Calculations on a gallium vacancy defect next to silicon on the gallium site in wurtzite GaN (charge +1, spin 3/2, about C1 symmetry, nucleus: Ga with 4 N at 1.93 to 1.94 Å, 3.89 Å from the atom with the most spin, mean of 2 alike) with r2SCAN on HSE06 geometries (remark: a state with opposed spins is lower; the ground state is unsure; the isotropic part lacks core polarization; in a test radical the isotropic part was over 25% off the all-electron value) yield an isotropic ⁶⁹Ga hyperfine coupling a of -36.4 MHz and an axial ⁶⁹Ga hyperfine coupling b (A∥ = a + 2b) of -0.33 MHz.